Calculated properties

Formula  Space group  Case  Method  Remark  Result
Ga2Al3P3As2  R3m  (0001) biaxial strain, ε = +1%  r²SCAN  without LO-TO splitting  highest phonon wavenumber at q = 0 (without LO–TO splitting) 451 cm^-1
Cs2BaCl2Br2  I4/mmm  in the Cs2PbCl2Br2 lattice  rSCAN  -  calculated band gap 5.04 eV
Ba2SiS4  Ama2  -  GGA-PBEsol  without LO-TO splitting  highest phonon wavenumber at q = 0 (without LO–TO splitting) 514 cm^-1
MgCaZn3O5  Imm2  -  rVV10  -  heat of formation -2.10 eV atom⁻¹